First-principles data

F solute at a Σ27 [1-10](115) symmetric tilt GB in FCC Cu (most stable interstitial segregation site, A = 1.00 nm² per solute atom) was studied in r2SCAN (remark: this method missed its lab check), where its segregation energy ΔE_seg from a bulk Cu substitutional site (negative if bound) equals -0.35 eV.